At the rev-vdW-DF2 level, Hf$_5$N$_8$Sc$_2$Zr (No. 139) (remark: doubtful: it includes the strain energy of another functional's geometry) shows a mixing enthalpy with respect to Pm$\bar{3}$m ScZr$_3$N$_4$ and Pm$\bar{3}$m ScHf$_3$N$_4$ of -1.900 meV per atom.